First-principles data

Li7O2Br2Cl (space group I4/mmm, No. 139) by an optimally tuned hybrid (PBE-based, with a spin-orbit correction) => offset of the lowest direct gap above the band gap, calculated with the optimally tuned hybrid 0.19 eV
GaO (space group Imm2) by an optimally tuned hybrid (PBE-based, with a spin-orbit correction) => offset of the lowest direct gap above the band gap, calculated with the optimally tuned hybrid 0.00 eV